Calculations on indium mononitride (-1% uniaxial strain along [0001]) with PBEsol on HSE06 bands + SOC yield a Tr(μ_h)/3 at T = 300 K of 50.08 cm²/Vs, a 300 K mobility of holes in the loading direction of 49.30 cm²/Vs and an average hole mobility perpendicular to the stress at 300 K of 50.46 cm²/Vs. Experiment gives unstrained InN (wurtzite, P63mc) a hole mobility of 30 cm²/(V s) (300 K).